Q: What does PBEsol on r2SCAN+rVV10 geometries give for an MFM capacitor at V = 0 (film: Pca21 HfO2 (001), both electrodes: W (110)) (8 cation planes thick, bcc W strained to fit the film, abrupt single-domain model, polarization counted from cubic fluorite, with 1/2 H added for each outermost cation at its top interface, polarized away from the top interface) (remark: not checked against measurements; includes any change in the interface's reconstruction)?
A: The energy of hydrogenating the interface from its stoichiometric state, referenced to H2 at 0 K, uncorrected is -0.53 eV per H added.

Q: What does PBEsol with a finer k-mesh on r2SCAN+rVV10 geometries give for an orthorhombic (Pca2_1) Hf0.5Zr0.5O2(001) ferroelectric capacitor with O-terminated RuO2(100) electrodes at zero bias (8 cation planes thick, ordered alloy, rutile RuO2 strained to fit the film, abrupt single-domain model, polarization counted from cubic fluorite, with 1/2 H added for each outermost cation at its top interface, polarized toward the top interface) (remark: not checked against measurements; an electrode reconstructed; an energy is sensitive to spin; the reference film became distorted at an interface; includes any change in the interface's reconstruction)?
A: The energy of hydrogenating the interface from its stoichiometric state, referenced to H2 at 0 K, uncorrected is -0.78 eV per H added.